Calculated properties

compound & system & theory & remark & result \\
\hline
C on Si's site with added H near the interface of SiO2 on the polar faces of 4H-SiC & 6.4 Å into the 4H-SiC from interface 2, the C face, (000-1), of 4H-SiC against SiO2 & HISS & one site in one model; the passivant doesn't stay bonded at the defect; not checked against measurements & passivation reaction energy referenced to H2 molecules, with the Fermi level at midgap of 4H-SiC (negative = exothermic) 0.54 eV \\
Si vacancy with added 3 H near the interface of HfO2/SiO2 on Si(001) & depth 3.0 Å in the Si, upper (001) face against SiO2, interface 1 & HISS & one site in one model; a nearby site is lower; a lower state of another sort isn't counted; not checked against measurements & passivation reaction energy ΔE_r (products minus reactants, H2 molecules as the atom reservoir, E_F at mid-gap of Si) -3.12 eV \\
V_Ga + H near the Al2O3/GaN(0001) interface & 0.8 Å inside GaN from interface 1, Al2O3/GaN on the (0001) Ga face & DFT-HSE06 & one site in one model; the defect moves or rebonds away from this site; includes a wider rearrangement of the stack; not checked against measurements & passivation energy referenced to molecular H2 (negative = exothermic, E_F at mid-gap of GaN) -2.49 eV \\
an O vacancy with added 2 H near the interface of amorphous HfO2 on amorphous Al2O3 & 0.1 Å into the amorphous Al2O3 from interface 1 & DFT-r2SCAN & one site in one model; the defect moves or rebonds away from this site; a lower structure may be missing; the passivant doesn't stay bonded at the defect; its depth differs with its charge; not checked against measurements & passivation reaction energy referenced to H2 molecules, with the Fermi level at mid-gap of amorphous HfO2 (negative = exothermic) 0.77 eV \\